Simulation summary

crystal	space group	method	remark	result
K₃BaMgSi	Pmmn	DFT-r2SCAN	-	volume 55.2 Å³/atom
Sr₂CuSbI₂	R3m	r2SCAN+rVV10 with independent particles and HSE06's gap, where absorption reaches 1 per μm	by direct transitions alone, 0.58 eV above the indirect gap	photon energy at which absorption reaches 1 per μm 2.04 eV